Simulation summary

Calculations on Hf<sub>3</sub>Se<sub>5</sub>Te (space group No. 157) with mBJ yield a calculated TB-mBJ bandgap of 0.99 eV.